1. triclinic Pt4I3Br5 (P1): PET-OMat-S (machine-learned potential) B_0 4 GPa
2. tetragonal MnAg3S4 (I-42m): MACE-MPA-0 (machine-learned potential) B_0 55 GPa
3. tetragonal HfZrZnGa (I-4m2): PET-OMAD-S (machine-learned potential) B_0 112 GPa
4. RhAsTe (Pca21): GGA-PBEsol B_0 136 GPa
5. rhombohedral CsKO (R3m): MACE-MPA-0 (machine-learned potential) (remark: doubtful: it relaxed to a cell whose proportions differ from the given one's by over 8%) B_0 8 GPa
6. monoclinic TaNb3As2P2 (Cm): GGA-PBEsol B_0 192 GPa
7. orthorhombic Zn2TiSe2S2 (Fmm2): GGA-PBEsol B_0 36 GPa
8. cubic ScPdNiIn (F-43m): GGA-PBEsol B_0 135 GPa
9. tetragonal ZrInZn2 (P4/mmm): PET-OMAD-S (machine-learned potential) B_0 96 GPa
10. rhombohedral Ti2Si5C7 (R3m): B3LYP B_0 197 GPa
11. tetragonal YLu3Co4C4 (I-42m): MACE-MPA-0 (machine-learned potential) B_0 156 GPa
12. HfIrCu4 (F-43m): PET-OMat-S (machine-learned potential) B_0 179 GPa
13. trigonal MgTlAsCl6 (P312): GGA-PBEsol B_0 21 GPa
14. monoclinic Li2SnGeS4 (Cm): SevenNet-l3i5 (machine-learned potential) B_0 24 GPa
15. Y3ZrO (Pm-3m): GGA-PBEsol B_0 81 GPa
16. BaZrV2O8 (P-3m1): PET-OMat-S (machine-learned potential) B_0 62 GPa
17. tetragonal Ti2CuAl (P4/mmm): PET-OMat-S (machine-learned potential) (remark: doubtful: the cell is unstable against strain in DFT) B_0 115 GPa
18. tetragonal CoAl4 (I4/mmm): GGA-PBEsol B_0 108 GPa
19. NiAl7 (C2/m): PET-OMat-S (machine-learned potential) B_0 94 GPa
20. trigonal B2Al2P3As (P3m1): GGA-PBEsol B_0 104 GPa
21. rhombohedral MgSnAsSb (R3m): GGA-PBEsol B_0 39 GPa
22. orthorhombic NiAuIn (Imma): SevenNet-0 (machine-learned potential) (remark: doubtful: it relaxed to a cell whose proportions differ from the given one's by over 8%) B_0 100 GPa
23. rhombohedral V2Ag2C (R-3m): HSE B_0 125 GPa
24. rhombohedral Ge8SSe3Te4 (R-3m): GGA-PBEsol B_0 61 GPa
25. cubic Ni3Rh (Pm-3m): HSE B_0 177 GPa
26. trigonal Cd2Mg2SSe3 (P3m1): GGA-PBEsol B_0 52 GPa
27. trigonal Cd3ZnS3Te (P3m1): LDA B_0 60 GPa
28. Zn6S2Se3Te (P3m1): PET-OMat-S (machine-learned potential) B_0 56 GPa
29. cubic ScAgCd2 (Fm-3m): HSE B_0 74 GPa
30. triclinic HfTaRh2 (P-1): r²SCAN B_0 211 GPa
31. hexagonal SrMg3Ag2 (P6/mmm): PET-OMat-S (machine-learned potential) B_0 39 GPa
32. orthorhombic Mg2Cu2AsP (Imma): MACE-MPA-0 (machine-learned potential) B_0 89 GPa